First-principles data

formula; case; functional; remark; result
In-Ga-O in the amorphous phase (In:Ga at. ratio 1:2); "O atom (bonded to 1 In and 2 Ga; 3.40 Å from the defect) at an O vacancy holding two H (charge +2; as one H on metal and a hydroxyl; the missing O was bonded to 3 Ga; nearest metals Ga at 1.8 Å, Ga at 2.3 Å, Ga at 2.7 Å, Ga at 3.0 Å and Ga at 3.0 Å)"; HSE06 on r2SCAN geometries; "such values missed their lab check; a learned potential made the glass"; ¹⁷O quadrupolar coupling constant C_Q 5.75 MHz
In-Ga-Zn oxide (amorphous, 5:1:6 metal atomic ratio); "O atom (bonded to 3 In and 1 Ga; 3.36 Å from the defect) at an O vacancy holding one H (charge +1; as H on metal; the missing O was bonded to 3 In; nearest metals In at 2.1 Å, In at 2.3 Å, In at 2.5 Å, Zn at 3.4 Å and In at 3.5 Å)"; HSE06 on r2SCAN geometries; "such values missed their lab check; a learned potential made the glass"; ¹⁷O quadrupolar coupling constant C_Q -2.14 MHz
In-Zn-O in the amorphous phase (In:Zn at. ratio 1:1); "O atom (bonded to 3 In and 1 Zn; 2.49 Å from the defect) at interstitial H (charge -1; as a hydroxyl; nearest metals In at 2.5 Å, In at 2.7 Å, In at 2.8 Å, In at 2.8 Å and In at 3.1 Å)"; DFT (r2SCAN); "such values missed their lab check; a learned potential made the glass; it may ionize in a larger cell; metals trap two of the electrons, and in HSE06 such forms are almost never as stable as charge +1"; "¹⁷O quadrupolar coupling constant C_Q -1.80 MHz; EFG asymmetry parameter η 0.55"
In-Ga-O in the amorphous phase (In:Ga at. ratio 1:1); "O atom (bonded to 1 In and 2 Ga; 2.73 Å from the defect) at an O vacancy (charge 0; the missing O was bonded to 3 In and 1 Ga; nearest metals In at 1.7 Å, Ga at 1.8 Å, In at 2.2 Å, In at 2.6 Å and Ga at 3.0 Å)"; LAK on r2SCAN geometries; "such values missed their lab check; a learned potential made the glass"; ¹⁷O quadrupolar coupling constant C_Q 5.52 MHz
In-Ga-Zn oxide (amorphous, 1:3:6 metal atomic ratio); "O atom (bonded to 2 In and 2 Zn; 2.72 Å from the defect) (the lower in coupling of 2 such) at an O vacancy holding two H (charge 0; as two H on metals; the missing O was bonded to 3 In and 1 Zn; nearest metals Zn at 2.3 Å, In at 2.3 Å, In at 2.4 Å, In at 2.5 Å and In at 3.0 Å)"; LAK on r2SCAN geometries; "such values missed their lab check; a learned potential made the glass"; ¹⁷O quadrupolar coupling constant C_Q -1.67 MHz
Ga-Zn-O in the amorphous phase (Ga:Zn at. ratio 1:5); "O atom (bonded to 4 Zn; 3.30 Å from the defect) at an O vacancy holding two H (charge 0; as two H on metals; the missing O was bonded to 4 Zn; nearest metals Zn at 2.0 Å, Zn at 2.1 Å, Zn at 2.4 Å, Zn at 2.8 Å and Zn at 2.9 Å)"; DFT (r2SCAN); "such values missed their lab check; a learned potential made the glass; includes a lasting rearrangement of the glass"; "¹⁷O quadrupolar coupling constant C_Q 2.00 MHz; EFG asymmetry parameter η 0.87"
In-Zn-O in the amorphous phase (In:Zn at. ratio 1:2); "O atom (bonded to 2 In and 2 Zn; 2.60 Å from the defect) at an O vacancy (charge +2; the missing O was bonded to 2 In and 2 Zn; nearest metals Zn at 2.2 Å, In at 2.5 Å, In at 2.6 Å, Zn at 2.7 Å and Zn at 3.1 Å)"; DFT (r2SCAN); "such values missed their lab check; a learned potential made the glass"; "¹⁷O quadrupolar coupling constant C_Q -2.59 MHz; EFG asymmetry parameter η 0.64"
In-Ga-Zn oxide (amorphous, 1:1:4 metal atomic ratio); O atom (bonded to 2 Ga and 1 Zn at 1.84 to 2.03 Å), non-defective cell, melt-quench realization 6; LAK on r2SCAN geometries; "such values missed their lab check; a learned potential made the glass"; ¹⁷O quadrupolar coupling constant C_Q 5.33 MHz
non-crystalline Ga2O3; "O atom (bonded to 3 Ga; to 4 Ga without the defect; 2.06 Å from the defect) at an O vacancy holding one H (charge -1; as H on metal; the missing O was bonded to 3 Ga; nearest metals Ga at 1.9 Å, Ga at 2.0 Å, Ga at 2.2 Å, Ga at 3.0 Å and Ga at 3.2 Å)"; LAK on r2SCAN geometries; "such values missed their lab check; a learned potential made the glass; metals trap two of the electrons"; ¹⁷O quadrupolar coupling constant C_Q 4.43 MHz
low-density non-crystalline InGaZnO4 (mass density 5.24 g/cm³); "O atom (bonded to 1 In and 2 Zn; to 1 In, 1 Ga and 2 Zn without the defect; 3.46 Å from the defect) at an O vacancy with one H 3.1 Å away (charge -1; as H on metal; the missing O was bonded to 1 In, 2 Ga and 1 Zn; the metals nearest to the vacant site are Zn at 1.6 Å, In at 2.0 Å, Ga at 2.3 Å, In at 3.2 Å and Ga at 3.4 Å)"; LAK on r2SCAN geometries; "such values missed their lab check; a learned potential made the glass; it may ionize in a larger cell; metals trap two of the electrons, and in HSE06 such forms are almost never as stable as charge +1"; ¹⁷O quadrupolar coupling constant C_Q 3.99 MHz
In-Ga-Zn oxide (amorphous, 1:4:1 metal atomic ratio); "O atom (bonded to 1 In and 2 Ga; 3.35 Å from the defect) at interstitial H (charge -1; as H on metal; nearest metals Ga at 1.6 Å, Zn at 2.7 Å, Ga at 3.1 Å, Ga at 3.2 Å and Zn at 3.3 Å)"; LAK on r2SCAN geometries; "such values missed their lab check; a learned potential made the glass; usually not the lowest form at this charge"; ¹⁷O quadrupolar coupling constant C_Q 4.07 MHz
In-Ga-Zn oxide (amorphous, 1:1:2 metal atomic ratio); "O atom (bonded to 1 Ga and 3 Zn; 2.98 Å from the defect) at an O vacancy (charge 0; the missing O was bonded to 1 Ga and 3 Zn; nearest metals Ga at 1.4 Å, Zn at 1.7 Å, Zn at 1.7 Å, Zn at 2.3 Å and Zn at 3.3 Å)"; LAK on r2SCAN geometries; "such values missed their lab check; a learned potential made the glass"; ¹⁷O quadrupolar coupling constant C_Q -2.33 MHz
In-Ga-Zn oxide (amorphous, 3:2:1 metal atomic ratio); "O atom (bonded to 4 In; 2.99 Å from the defect) at an O vacancy (charge +2; the missing O was bonded to 2 In and 1 Ga; nearest metals Ga at 2.1 Å, In at 2.4 Å, In at 2.4 Å, In at 3.5 Å and Ga at 3.7 Å)"; LAK on r2SCAN geometries; "such values missed their lab check; a learned potential made the glass"; ¹⁷O quadrupolar coupling constant C_Q -1.39 MHz
In-Ga-Zn oxide (amorphous, 10:1:1 metal atomic ratio); "O atom (bonded to 3 In; 2.91 Å from the defect) at interstitial H (charge +1; as a hydroxyl; nearest metals In at 2.8 Å, Zn at 2.8 Å, In at 2.9 Å, Ga at 3.4 Å and In at 3.7 Å)"; DFT (r2SCAN); "such values missed their lab check; a learned potential made the glass; includes a lasting rearrangement of the glass"; "¹⁷O quadrupolar coupling constant C_Q 5.57 MHz; EFG asymmetry parameter η 0.53"
In-Zn-O in the amorphous phase (In:Zn at. ratio 5:1); "O atom (bonded to 3 In and 1 Zn; 2.79 Å from the defect) at an O vacancy holding one H (charge +1; as H on metal; the missing O was bonded to 4 In; nearest metals In at 2.1 Å, In at 2.2 Å, In at 2.2 Å, In at 2.4 Å and In at 3.8 Å)"; DFT (r2SCAN); "such values missed their lab check; a learned potential made the glass; includes a lasting rearrangement of the glass"; "¹⁷O quadrupolar coupling constant C_Q 2.83 MHz; EFG asymmetry parameter η 0.32"
amorphous In-Ga-Zn oxide (In:Ga:Zn = 4:1:1); O atom (bonded to 4 In at 2.05 to 2.39 Å), defect-free, quenched sample 7; r2SCAN with semicore states; "such values missed their lab check; a learned potential made the glass"; ¹⁷O quadrupolar coupling constant C_Q 1.99 MHz
Ga-Zn-O in the amorphous phase (Ga:Zn at. ratio 1:1); O atom (bonded to 1 Ga and 2 Zn at 1.85 to 1.92 Å), non-defective cell, melt-quench realization 6; LAK on r2SCAN geometries; "such values missed their lab check; a learned potential made the glass"; ¹⁷O quadrupolar coupling constant C_Q 4.83 MHz
Ga-Zn-O in the amorphous phase (Ga:Zn at. ratio 2:1); "O atom (bonded to 3 Ga; 2.48 Å from the defect) at interstitial H (charge -1; as H on metal; nearest metals Ga at 1.6 Å, Zn at 2.1 Å, Ga at 2.3 Å, Ga at 2.9 Å and Ga at 3.1 Å)"; HSE06 on r2SCAN geometries; "such values missed their lab check; a learned potential made the glass; usually not the lowest form at this charge; includes a lasting rearrangement of the glass"; ¹⁷O quadrupolar coupling constant C_Q -4.64 MHz
non-crystalline In2O3; "O atom (bonded to 3 In; 3.62 Å from the defect) at an O vacancy with one H 3.8 Å away (charge -1; as H on metal; the missing O was bonded to 3 In; the metals nearest to the vacant site are In at 1.8 Å, In at 1.9 Å, In at 2.2 Å, In at 3.5 Å and In at 3.5 Å)"; HSE06 on r2SCAN geometries; "such values missed their lab check; a learned potential made the glass; it may ionize in a larger cell; metals trap two of the electrons, and in HSE06 such forms are almost never as stable as charge +1; the sign means little, as η is near 1"; ¹⁷O quadrupolar coupling constant C_Q 4.46 MHz
In-Ga-Zn oxide (amorphous, 3:1:1 metal atomic ratio); "O atom (bonded to 2 In and 1 Zn; 3.73 Å from the defect) at an O vacancy (charge 0; the missing O was bonded to 1 In and 2 Ga; nearest metals In at 1.4 Å, Ga at 1.8 Å, Ga at 2.3 Å, In at 3.5 Å and In at 3.5 Å)"; HSE06 on r2SCAN geometries; "such values missed their lab check; a learned potential made the glass; it may ionize in a larger cell"; ¹⁷O quadrupolar coupling constant C_Q 5.60 MHz
In-Ga-Zn oxide (amorphous, 1:3:2 metal atomic ratio); O atom (bonded to 2 In and 1 Zn at 1.86 to 2.09 Å), non-defective cell, melt-quench realization 6; r2SCAN with semicore states; "such values missed their lab check; a learned potential made the glass"; ¹⁷O quadrupolar coupling constant C_Q 4.25 MHz
In-Ga-Zn oxide (amorphous, 2:1:3 metal atomic ratio); "O atom (bonded to 1 In, 1 Ga and 1 Zn; 3.24 Å from the defect) at an O vacancy (charge 0; the missing O was bonded to 1 Ga and 3 Zn; nearest metals Ga at 1.6 Å, Zn at 1.7 Å, Zn at 1.9 Å, Zn at 2.4 Å and Zn at 3.4 Å)"; LAK on r2SCAN geometries; "such values missed their lab check; a learned potential made the glass"; ¹⁷O quadrupolar coupling constant C_Q 5.32 MHz
In-Zn-O in the amorphous phase (In:Zn at. ratio 1:5); "O atom (bonded to 1 In and 3 Zn; 2.44 Å from the defect) at an O vacancy with one H 2.2 Å away (charge -1; as H on metal; the missing O was bonded to 4 Zn; the metals nearest to the vacant site are Zn at 1.6 Å, Zn at 1.6 Å, Zn at 1.9 Å, Zn at 2.3 Å and Zn at 3.4 Å)"; LAK on r2SCAN geometries; "such values missed their lab check; a learned potential made the glass; it may ionize in a larger cell; metals trap two of the electrons, and in HSE06 such forms are almost never as stable as charge +1"; ¹⁷O quadrupolar coupling constant C_Q 2.65 MHz
In-Ga-O in the amorphous phase (In:Ga at. ratio 2:1); "O atom (bonded to 3 In; to 3 In and 1 Ga without the defect; 2.66 Å from the defect) at an O vacancy (charge +2; the missing O was bonded to 3 In and 1 Ga; nearest metals In at 2.4 Å, Ga at 2.5 Å, In at 2.5 Å, In at 2.6 Å and Ga at 3.3 Å)"; LAK on r2SCAN geometries; "such values missed their lab check; a learned potential made the glass; includes a lasting rearrangement of the glass"; ¹⁷O quadrupolar coupling constant C_Q 4.40 MHz
amorphous In-Ga oxide (In:Ga = 3:1); O atom (bonded to 2 In and 1 Ga at 1.83 to 2.20 Å), defect-free, quenched sample 6; r2SCAN with semicore states; "such values missed their lab check; a learned potential made the glass; the sign means little, as η is near 1"; ¹⁷O quadrupolar coupling constant C_Q -3.51 MHz
In-Ga-O in the amorphous phase (In:Ga at. ratio 1:5); O atom (bonded to 3 Ga at 1.85 to 1.94 Å) (the higher in coupling of 2 such), non-defective cell, melt-quench realization 5; r2SCAN with semicore states; "such values missed their lab check; a learned potential made the glass"; ¹⁷O quadrupolar coupling constant C_Q 6.51 MHz
In-Ga-Zn oxide (amorphous, 1:2:1 metal atomic ratio); "O atom (bonded to 1 In, 1 Ga and 1 Zn; 3.03 Å from the defect) at an O vacancy (charge +2; the missing O was bonded to 1 In and 2 Ga; nearest metals In at 2.4 Å, Ga at 2.4 Å, Zn at 2.7 Å, Zn at 2.8 Å and Zn at 3.0 Å)"; LAK on r2SCAN geometries; "such values missed their lab check; a learned potential made the glass"; ¹⁷O quadrupolar coupling constant C_Q 5.10 MHz
Ga-Zn-O in the amorphous phase (Ga:Zn at. ratio 1:2); "O atom (bonded to 2 Ga and 1 Zn; to 1 Ga and 2 Zn without the defect; 2.75 Å from the defect) at an O vacancy holding one H (charge +1; as H on metal; the missing O was bonded to 2 Ga and 1 Zn; nearest metals Zn at 1.9 Å, Ga at 2.0 Å, Ga at 2.4 Å, Zn at 3.2 Å and Ga at 3.3 Å)"; HSE06 on r2SCAN geometries; "such values missed their lab check; a learned potential made the glass"; ¹⁷O quadrupolar coupling constant C_Q -3.42 MHz
Ga-Zn-O in the amorphous phase (Ga:Zn at. ratio 5:1); "O atom (neighbours Ga at 1.86 Å (which has 4 O), Ga at 1.90 Å (4 O), Ga at 1.94 Å (3 O); 2.88 Å from the defect) at an O vacancy with one H 2.2 Å away (charge -1; as H on metal; the missing O was bonded to 2 Ga and 1 Zn; the metals nearest to the vacant site are Ga at 1.6 Å, Ga at 1.7 Å, Zn at 2.4 Å, Ga at 3.0 Å and Ga at 3.1 Å)"; DFT (r2SCAN); "such values missed their lab check; a learned potential made the glass; metals trap two of the electrons"; "¹⁷O quadrupolar coupling constant C_Q 5.52 MHz; EFG asymmetry parameter η 0.44"
In-Ga-Zn oxide (amorphous, 5:1:3 metal atomic ratio); "O atom (bonded to 2 In and 1 Zn; 3.59 Å from the defect) at an O vacancy holding two H (charge +2; as one H on metal and a hydroxyl; the missing O was bonded to 2 In and 2 Zn; nearest metals In at 1.9 Å, Zn at 2.1 Å, Zn at 2.2 Å, In at 2.6 Å and Zn at 3.7 Å)"; DFT (r2SCAN); "such values missed their lab check; a learned potential made the glass"; "¹⁷O quadrupolar coupling constant C_Q 4.64 MHz; EFG asymmetry parameter η 0.34"
In-Zn-O in the amorphous phase (In:Zn at. ratio 2:1); "O atom (bonded to 3 In and 1 Zn; 3.03 Å from the defect) at interstitial H (charge +1; as a hydroxyl; nearest metals Zn at 2.4 Å, Zn at 2.6 Å, In at 2.7 Å, In at 2.9 Å and In at 2.9 Å)"; HSE06 on r2SCAN geometries; "such values missed their lab check; a learned potential made the glass"; ¹⁷O quadrupolar coupling constant C_Q 2.82 MHz